Computed values

- SrLaPd2Sb2 (P63/mmc): r2SCAN+rVV10 real part of the dielectric function at 633 nm 5.1, ε″(633 nm) 14
- FeCoP (#129): r2SCAN real part of the dielectric function at 633 nm 11, ε″(633 nm) 26
- BaRh2In2 (C2/m): r2SCAN real part of the dielectric function at 633 nm -5.4, ε″(633 nm) 19
- Zr₃CdH (#221): r2SCAN real part of the dielectric function at 633 nm -10, ε″(633 nm) 17
- HfRh₆Al₅ (#65): r2SCAN real part of the dielectric function at 633 nm 2.8, ε″(633 nm) 15
- SrAg5 (P6/mmm): r2SCAN real part of the dielectric function at 633 nm -15, ε″(633 nm) 6.4
- Ti2NiIr2AuAl2 (P-4m2): r2SCAN real part of the dielectric function at 633 nm 5.6, ε″(633 nm) 25
- Mg₃Pd₂Sn (#65): r2SCAN real part of the dielectric function at 633 nm -3.9, ε″(633 nm) 23
- SrCo₂Ga₂ (#139): r2SCAN real part of the dielectric function at 633 nm -1.6, ε″(633 nm) 17
- PdGa₄Al (#140): r2SCAN real part of the dielectric function at 633 nm -10, ε″(633 nm) 45
- MgHfAu₂ (#225): r2SCAN real part of the dielectric function at 633 nm -5.1, ε″(633 nm) 8.1
- Ba3Ag4Al4 (I-43m): r2SCAN real part of the dielectric function at 633 nm -0.95, ε″(633 nm) 18
- Ru₂RhPt (#51): r2SCAN real part of the dielectric function at 633 nm -33, ε″(633 nm) 36
- Co2VGa (Fm-3m): r2SCAN real part of the dielectric function at 633 nm 38, ε″(633 nm) 54
- TiNbFe₄ (#216): r2SCAN real part of the dielectric function at 633 nm -1.4, ε″(633 nm) 31
- IrGa5 (I4/mcm): r2SCAN real part of the dielectric function at 633 nm 14, ε″(633 nm) 18